First-principles data

Task: estimate the HSE06-D3(BJ)//r2SCAN+rVV10 result for the reaction O-H* + InMe3 → O-InMe2* + CH4 (first ligand exchange) on α-quartz SiO₂(0001) with 9.7 geminal silanols per nm² (1.44 nm² surface cell) (remark: r2SCAN+rVV10 missed its lab check on barriers).
Answer: Ea (relative to the adsorbed state) 0.57 eV, ETS − E(separated reactants) -0.16 eV, Eb,rev referenced to the adsorbed products 1.96 eV and Ea,overall incl. desorption (largest energy increase from any state to a later one) 0.57 eV